Computed values

TiFePd [Imma, no. 74], cell parameters taken from ScFePd by DFT-PBE (remark: doubtful) => net spin moment 0.4 μB per atom
MoGeSi [I4mm], -1.5% biaxial strain in the (001) plane by DFT (LDA) => atomic volume 14 Å³/atom
A-type Lu2O3 [P-3m1] by HSE06@PBE => calculated E_gap 5.8 eV; vs observed: Lu2O3 (cubic, Ia-3): band gap 5.8 eV
Sr2NbRuO6 [I4/m, no. 87] by MACE-MPA-0 (machine-learned potential) => formation energy -2.5 eV atom⁻¹